Simulation summary

formula	symmetry	case	functional	remark	result	observed
ilmenite-type lithium tantalate	R-3	-	HSE06@PBE	-	computed smallest direct gap 6.267 eV	LiTaO3 (R3c): smallest direct gap = 4.9 eV (298 K)
alpha-Ti	P63/mmc	+2.4% biaxial strain in the (0001) plane	DFT (PBEsol)	without LO-TO splitting	top optical phonon 218 cm-1	-
InGaO3	R3c	+1.6% uniaxial strain along [11-20]	SevenNet-l3i5 (machine-learned potential)	-	lowest optical phonon at the zone centre (negative if imaginary) 126.6 cm⁻¹	-
Si2CGe	P3m1	-	BLYP	doubtful: it includes the strain energy of another functional's geometry	energy of formation 0.40 eV/atom	-